Computed values

At the r2SCAN+rVV10 level, a (11-22) slab of trigonal AlLaN2 (space group P3121) shows a γ_surf of 2.01 J/m^2. At the the study of adsorption in the RPA (on RPBE's orbitals and r2SCAN+rVV10's structures) level, the (110) surface of WFeGe (space group F-43m) (sites: 1) shows a ΔE_ads of CO at the RPA level of -2.11 eV.